When Fe<sub>4</sub>Pt<sub>2</sub>Pd<sub>2</sub>Ni(100) surface (space group No. 12) (16.1 Å thick layer) is calculated with GGA-PBEsol, the magnetization M is 1.53 μ_B/atom.
We ran r²SCAN on ScCoRhSn (space group No. 47) and found that its magnetization M is 0.23 μ_B/atom.
When Heusler TiCo<sub>2</sub>Si(110) surface (6.0 Å thick layer) is calculated with r²SCAN, the magnetization M is 0.25 μ_B/atom.
We ran r²SCAN on Fe<sub>5</sub>Sb<sub>3</sub>As (space group No. 44) and found that its magnetization M is 1.32 μ_B/atom.